| compound | case | theory | remark | result |
|---|---|---|---|---|
| Rh(C2H4)2Cp adsorbed on Rh(100) | - | r2SCAN+rVV10//rev-vdW-DF2 | the same calculation in rev-vdW-DF2 missed its lab check; an adsorbate's ring lies on the surface, and has nearly left its metal; some starts fell apart, so it may be short-lived | formation energy (against Rh(C2H4)2Cp(g)) -4.07 eV; formation energy with Rh(s), CH4(g) and H2(g) as reference states 7.44 eV |
| a single Co adatom on Al(111) with Zr in a quarter of its top layer | - | RPBE | not checked against measurements; the adatom is metastable, as it's lower once it enters or rearranges the surface; functionals disagree on its spin; the added element's arrangement is assumed | minimum activation energy for surface diffusion by hopping 0.362 eV |
| gaseous B(OMe)2 | name: dimethoxoboron | binary-encounter-Bethe (BEB) theory on G0W0 levels//ωB97X-D3(BJ) | not checked against measurements | Maxwellian EII rate coefficient at kT_e = 2 eV 3e-16 m³/s; Maxwellian EII rate coefficient at kT_e = 3 eV 2.1e-15 m³/s; Maxwellian EII rate coefficient at kT_e = 5 eV 1.3e-14 m³/s; Maxwellian EII rate coefficient at kT_e = 10 eV 7.1e-14 m³/s |
| single added water, H₂O or 2OH, in amorphous Ga–Zn–O (Ga:Zn = 1:2 at.) | at a site beside a void where it rests at charge 0 as two hydroxyls, with O bonded to Zn at 1.98 Å, Zn at 2.00 Å, Zn at 2.11 Å, and O bonded to Zn at 1.89 Å, Zn at 1.94 Å, Zn at 2.22 Å, Fermi level at the conduction band minimum, against water vapour | DD-PBE0 | a learned potential made the glass; not checked against measurements, and a related check on crystals missed; without dispersion; one site in one model | formation energy in charge state 0 -1.32 eV |